Computed values

Q: What does r²SCAN give for Y substituting for V in VPt3 (space group Pm-3m) (1 in 8)?
A: The density of states within about 0.4 eV of the Fermi level is 0.828 states/eV per atom, the spin polarisation near the Fermi level is 56.59 % and the largest spin moment on one atom is 1.810 μB.

Task: estimate the r²SCAN result for rock-salt ScS (space group Fm-3m).
Answer: density of states within about 0.4 eV of the Fermi level 0.544 states/eV per atom